First-principles data

clean, distorted cubic TaN(100) surface, surface Ta atom (bonded to 5 N, and to 2 C of the adsorbate; 0.7 Å below the adsorbate-free surface's top heavy atom) beside intact adsorbed CoCp2, adsorbed at an areal density of 0.65/nm² by r2SCAN ΔSCF on r2SCAN+rVV10 geometries (remark: its lab check passed, but had no case like this; the thin slab distorts; the surface is metastable, as it has a lower form; partly dissociated, with a bond stretched by over 18%; the slab is probably too thin, so it may be 0.4 eV off) -> Ta 4f7/2 chemical shift referenced to the substrate's own Ta 4f7/2 line -0.08 eV, initial-state contribution to the Ta 4f7/2 core-level shift relative to the substrate peak -0.16 eV, ΔBE_final(Ta 4f7/2) vs. substrate peak 0.08 eV
uncovered (111) face of CoSi2 with a terminal silicon–cobalt–silicon trilayer, Ta atom (bonded to 5 F, and to Co and Si of the surface) of intact adsorbed TaF5, adsorbed at an areal density of 0.91/nm² by PBEsol ΔSCF on r2SCAN+rVV10 geometries (remark: not checked against measurements; partly dissociated, with a bond stretched by over 18%; less sure for a transition metal in a compound) -> Ta 4f7/2 BE shift from Ta with 5 bonded F neighbors in TaF5 vapor (WF of the adsorbate-free surface added) -4.90 eV
clean AlN(10-10) surface, Ta atom (bonded to 5 Cl, and to 2 N of the surface) of intact adsorbed TaCl5, adsorbed at an areal density of 1.08/nm² by HSE06 ΔSCF on r2SCAN+rVV10 geometries (remark: not checked against measurements; partly dissociated, with a bond stretched by over 18%; at best metastable, as a reacted form is lower; less sure, as electrons probably drifted into a level that the hole pulls down; less sure for a transition metal in a compound) -> Ta 4f7/2 BE shift from Ta with 5 bonded Cl neighbors in TaCl5 vapor -2.43 eV
clean GaAs(110) surface, Ta atom (bonded to 5 N, and to As of the surface) of intact adsorbed Ta(NMe2)5, adsorbed at an areal density of 0.74/nm² by r2SCAN ΔSCF on r2SCAN+rVV10 geometries (remark: not checked against measurements; less sure for a transition metal in a compound) -> ΔBE of Ta 4f7/2 vs. 5-fold N-coordinated Ta in gas-phase Ta(N(CH3)2)5 0.31 eV, initial-state part of the Ta 4f7/2 shift (relative to Ta bonded to 5 N in gaseous Ta(NMe2)5) 1.69 eV, final-state (screening) part of the Ta 4f7/2 shift (relative to Ta bonded to 5 N in gaseous Ta(NMe2)5) -1.38 eV